Simulation summary

formula  case  theory  remark  segregation energy from a substitutional site in bulk Si (negative if bound) [eV]
As substituting for Si at the Σ5 (001) twist grain boundary in diamond-cubic Si  substituting for Si 0.6 Å from the boundary plane, charge +1, one solute atom per 1.48 nm²  r2SCAN meta-GGA  not checked against measurements; no finite-size charge correction  -0.26